According to PBEsol, GaAlHgSe2Te2 (C2, monoclinic) has a mixing energy relative to HgGa2Se2Te2 and HgAl2Se2Te2 in the C2 structure of 2.220 meV/atom.